First-principles data

* product complex of the gas-phase protolysis Ir(hfac)(CO)2 + HCl → IrCl(CO)2 + Hhfac, singlet; Hhfac: hexafluoroacetylacetone (enol), hfac: hexafluoroacetylacetonate: ωB97X-D3(BJ) Ir-O distance (bond that the reaction breaks) 2.12 Å, Ir-O Mayer bond order (bond that the reaction breaks) 0.24, H-Cl distance (bond that the reaction breaks) 2.20 Å, H-Cl Mayer bond order (bond that the reaction breaks) 0.15, Ir-Cl distance (bond that the reaction forms) 2.34 Å, Ir-Cl Mayer bond order (bond that the reaction forms) 0.66
* amorphous ternary oxide containing gallium and zinc in a mole ratio of 1 to 5, Zn atom (bonded to 4 O at 1.93 to 2.03 Å) (the lower in coupling of 2 such), quenched sample no. 3, free of defects: r²SCAN with semicore states (remark: such values missed their lab check; a learned potential made the glass) quadrupole coupling C_Q of ⁶⁷Zn -18.4 MHz
* YCl₃ + HN(CH₃)₂ → Y(N(CH₃)₂)Cl₂ + HCl (protonolysis, gas phase): ωB97X-D3(BJ) reaction entropy at 298 K and 1 bar -14.7 J/(mol K), zero-point contribution to the reaction enthalpy -14.6 kJ/mol
* C-substituted AlP (F-43m, 1.56% C occupancy on the P site, 3.8×10²⁰ cm⁻³), periodic dopants in the neutral charge state, lattice vectors of the r2SCAN-relaxed undoped host, spin-orbit effects omitted: r2SCAN (remark: not checked against measurements) dopant scattering potential for holes (rms matrix element times cell volume, between states 0.50 Å⁻¹ apart and 0.12 eV from the band edge) 11 eV Å³
* Co substitution for Ni at the (111) TB in MnP-type NiSi, A = 1.14 nm² per solute: PBEsol (remark: not checked against measurements; the cut leaves faces that lie above the crystal's plain ones) Rice-Wang change in the work of separation per solute atom (negative if embrittling) (solute at its most stable site on either fracture surface) 0.07 eV
* reaction Ru(cyclo[CCHCHCHCH])(Cp)* → Ru(Cp)* + cyclo[CCHCHCHCH]* on Al/Ru-terminated RuAl(110): harmonic transition-state theory on optB88-vdW//rev-vdW-DF2 (remark: the same calculation in rev-vdW-DF2 missed its lab check on barriers; an adsorbate's ring lies on the surface, and has nearly left its metal; the barrier may be too low, as DFT didn't follow the whole path) log10 of the forward rate constant in s⁻¹ (200 °C) 5.8, log10 of the forward rate constant in s⁻¹ (300 °C) 7.1, log10 of the forward rate constant in s⁻¹ (400 °C) 8.0
* (1̄11) surface of monoclinic HfO₂, hydroxylated with 2.3 terminal and 2.3 bridging OH per nm², reaction O-H* + GeI4 → O-GeI3* + HI (first ligand exchange), cell area 1.31 nm²: rev-vdW-DF2//r²SCAN+rVV10 (remark: not checked against measurements) adsorption energy before reaction (negative if bound) -0.92 eV, reaction energy (from the separated reactants to the separated products) -0.19 eV, reaction energy (from the separated reactants to the separated products, at the best site found) -0.44 eV, reaction energy (from the separated reactants to the adsorbed products, before desorption) -0.78 eV, desorption energy of the gaseous product 0.59 eV
* amorphous ternary oxide containing gallium and zinc in a mole ratio of 1 to 1, Zn atom (bonded to 4 O at 1.95 to 2.13 Å), quenched sample no. 6, free of defects: LAK on r²SCAN geometries (remark: such values missed their lab check; a learned potential made the glass) quadrupole coupling C_Q of ⁶⁷Zn 18.8 MHz